{"formula": "Cr-Co compound Cr3Co", "sg": "Cmcm, No. 63", "case": "(001)-oriented surface, t_film = 4.0 Å", "xc": "MEAM (force field)", "surface energy [J/m2]": 1.9}
{"formula": "Ti-Pd compound TiPd4", "sg": "I4/m, No. 87", "case": "(110)-oriented surface, t_film = 4.4 Å", "xc": "r2SCAN+SOC", "surface energy [J/m2]": 1.9}
{"formula": "calcium nickel silicide (CaNiSi2)", "sg": "P6_3/mmc, No. 194", "case": "(11-20)-oriented surface, t_film = 3.8 Å", "xc": "rMS-RPBEl", "remark": "doubtful: it includes the strain energy of another functional's geometry", "surface energy [J/m2]": 1.1}
{"formula": "Sc-Hf-Pt compound ScHf3Pt2", "sg": "Pmc2_1, No. 26", "case": "(010)-oriented surface, t_film = 8.1 Å", "xc": "DFT-PBEsol", "surface energy [J/m2]": 2.1}
{"formula": "Np-Ni-In compound Np2Ni2In", "sg": "P4/mbm, No. 127", "case": "(100)-oriented surface, t_film = 10.5 Å", "xc": "rVV10", "remark": "not the ground state; doubtful: it includes the strain energy of another functional's geometry", "surface energy [J/m2]": 1.5}
{"formula": "Pt-Ni compound PtNi3", "sg": "R-3m, No. 166", "case": "(11-20)-oriented surface, t_film = 7.8 Å", "xc": "MEAM (force field)", "surface energy [J/m2]": 1.9}
{"formula": "PbSnS2", "sg": "C2/m", "case": "(010) surface, 8.2 Å film", "xc": "DFT (LDA)", "remark": "doubtful: it includes the strain energy of another functional's geometry", "surface energy [J/m2]": 0.3}
{"formula": "InGaN2", "sg": "Pmc21", "case": "(100) surface, 8.3 Å film", "xc": "hybrid DFT (HSE06)", "surface energy [J/m2]": 1.6}